Computed values

formula	space group	functional	remark	result
SmAg(C2O4)(SO4)·2H2O	#14	HSE06 hybrid DFT	4f levels left out	computed Eg^dir 4.30 eV
Na3Mg2NpSe6	#12	HSE06 hybrid DFT	-	computed Eg^dir 1.38 eV
GaMoO4F	P4/nmm	HSE06 hybrid DFT	-	computed Eg^dir 4.59 eV; computed Eg (with SOC) 4.47 eV
Hg3HfSe2F6	#164	HSE06 hybrid DFT	-	computed Eg^dir 4.83 eV; computed Eg (with SOC) 4.46 eV; computed Eg^dir (with SOC) 4.85 eV
NaSrGaP2	#12	HSE06 hybrid DFT	-	computed Eg^dir 1.20 eV; computed Eg (with SOC) 1.20 eV
C2H14N6O6P2Zn	#43	HSE06 hybrid DFT	-	computed Eg^dir 6.70 eV; computed Eg (with SOC) 6.70 eV
CeCdI6	#162	HSE06 hybrid DFT	-	computed Eg^dir 1.66 eV; computed Eg (with SOC) 1.43 eV; computed Eg^dir (with SOC) 1.43 eV
C15H13N3O2	Pc	r2SCAN+rVV10	-	computed Eg^dir 1.50 eV